Al$_{6}$As$_{4}$O$_{15}$ in P$\bar{1}$, no. 2 was studied in HSEsol, where its calculated band gap E$_{g}$ equals 5.21 eV.
Bi3S4Cl in R3m was studied in an optimally tuned hybrid with spin-orbit coupling, where its calculated band gap E$_{g}$ equals 1.09 eV.
Within DFT-r2SCAN, the Ni-Pt compound Ni$_{2}$Pt in Immm, no. 71 is found to have a calculated band gap E$_{g}$ of 0.00 eV.
Within DFT-r2SCAN, ScCdSbTe in P6$_{3}$mc, no. 186 (remark: without spin-orbit coupling) is found to have a calculated band gap E$_{g}$ of 0.07 eV.
Within DFT-r2SCAN, TaTcSi (tantalum technetium silicide) in Pnma, no. 62 is found to have a calculated band gap E$_{g}$ of 0.00 eV.
Tl$_{2}$Pb$_{2}$ZrO$_{5}$ (thallium lead zirconium oxide) in C2/m, no. 12 was studied in r²SCANh, where its calculated band gap E$_{g}$ equals 1.94 eV.
C11b WSi$_{2}$ was studied in DFT-HSE06, where its calculated band gap E$_{g}$ equals 0.00 eV. As measured, WSi2 (hexagonal, P6222) has a band gap of 0.4 eV (film, thermal gap from intrinsic region above 800 K, metastable phase, sheet resistivity vs temperature).
Within DFT-r2SCAN, orthorhombic rubidium titanium fluoride RbTiF5 in Imma, no. 74 is found to have a calculated band gap E$_{g}$ of 4.62 eV.
Mg$_{7}$CrS$_{8}$ (magnesium chromium sulfide) in I4/mmm, no. 139 was studied in DFT-HSE06, where its calculated band gap E$_{g}$ equals 1.79 eV.
Within DFT-HSE06, Cs3TaO2(O2)2 in Fmm2 is found to have a calculated band gap E$_{g}$ of 5.01 eV.
BaLa$_{2}$NbN$_{4}$F in I4/mcm, no. 140 was studied in DFT-r2SCAN, where its calculated band gap E$_{g}$ equals 1.43 eV.
rock salt MgO was studied in DFT-r2SCAN, where its calculated band gap E$_{g}$ equals 5.68 eV. Experimentally, it has a band gap of 7.7 eV (direct, optical).
GaAl$_{2}$GeO$_{5}$N in Cm, no. 8 was studied in DFT-HSE06, where its calculated band gap E$_{g}$ equals 3.83 eV.
LiAlSi$_{2}$N$_{4}$ in Pc, no. 7 was studied in DFT-HSE06, where its calculated band gap E$_{g}$ equals 5.99 eV.
YCrTeO$_{6}$ in P$\bar{3}$1c, no. 163 was studied in r²SCAN+U, where its calculated band gap E$_{g}$ equals 3.23 eV.
Within G0W0 with spin-orbit coupling, BaSn$_{3}$S$_{4}$ (barium tin sulfide) in R3, no. 146 is found to have a calculated band gap E$_{g}$ of 2.35 eV.